First-principles data

[r2SCAN+rVV10] initially unpassivated rhodium (111) surface with nitrogen adsorbed to an areal density of 4.0 atoms/nm², surface area of 0.75 nm² per cell (remark: from a provisional projection; its electronic state is in doubt; r2SCAN+rVV10's magnetism here may be an artefact): mean N-Rh ICOHP (added N bonded to 3 Rh, in an hcp hollow) = -5.02 eV, mean N-Rh bond order ICOBI (added N bonded to 3 Rh, in an hcp hollow) = 0.77